First-principles data

The (11-20) surface of VFe4AlSi2 (space group R-3m) (3.9 Å film) was studied in r2SCAN (remark: doubtful), where its total magnetic moment per atom equals 0.9 μB per atom. Within LDA, MnPt2Cu6 (space group C2/m) (remark: not the ground state) is found to have a total magnetic moment per atom of 0.4 μB per atom. Within PBEsol, the (100) facet of AsNpS (space group P4/nmm) (3.8 Å thick film) is found to have a total magnetic moment per atom of 1.3 μB per atom. The (100) surface of Fe3Co2Pt4 (space group C2/m) (7.9 Å film) was studied in PBEsol, where its total magnetic moment per atom equals 1.6 μB per atom. Within r²SCAN+rVV10, Ba2NaO6Ru (space group Fm-3m) is found to have a total magnetic moment per atom of 0.1 μB per atom. The (101) surface of Tb2O2Te (space group I4/mmm) (7.4 Å film) was studied in PBEsol, where its total magnetic moment per atom equals 2.4 μB per atom. Within vdW-DF, a sheet of CoTeBr (space group Pmmn) (2 layers) is found to have a total magnetic moment per atom of 0.0 μB per atom. Within HSE06, the (110) facet of TiVZn4 (space group P4/mmm) (3.8 Å thick film) is found to have a total magnetic moment per atom of 0.4 μB per atom. MgNiN (space group P4/mmm) was studied in PBEsol (remark: doubtful), where its total magnetic moment per atom equals 0.1 μB per atom. Within r2SCAN, the (11-20) facet of CoIrLaO6 (space group P312) (5.0 Å thick film) is found to have a total magnetic moment per atom of 0.6 μB per atom. The (101) facet of Co5Hf4Y (space group P4/mmm) (9.2 Å thick film) was studied in HSE06, where its total magnetic moment per atom equals 0.4 μB per atom. A thin film exposing the (11-20) face of Cl6CsRe (~14 Å thick, indexed on the ordered crystal's axes, outermost Cl replaced by I) was studied in HSE06, where its total magnetic moment per atom equals 0.2 μB per atom. FeNi6Pt2 (space group C2/m) was studied in AM05, where its total magnetic moment per atom equals 0.8 μB per atom. A thin film exposing the (100) face of MnScSi (~8 Å thick, indexed on the ordered crystal's axes, outermost Mn replaced by Fe) was studied in r2SCAN, where its total magnetic moment per atom equals 0.7 μB per atom. Within LDA, the (001) facet of Co2Ni6Pd (space group C2/m) (14.2 Å thick film) is found to have a total magnetic moment per atom of 0.9 μB per atom. Within r2SCAN, the (110) facet of Ag3Ti2 (space group P4/nmm) (7.1 Å thick film) is found to have a total magnetic moment per atom of 0.5 μB per atom.